First-principles data

Crystal & Symmetry & System & Method & Result \\
\hline
Sr3BeN2O & P4/mmm & (110) surface, 10.6 Å film & PBEsol & conduction band minimum below the vacuum level 1.92 eV \\
TiSnS4 & P21/c & (001) surface, 9.1 Å film & PET-OMAD-S (machine-learned potential) & surface formation energy -0.11 J m⁻² \\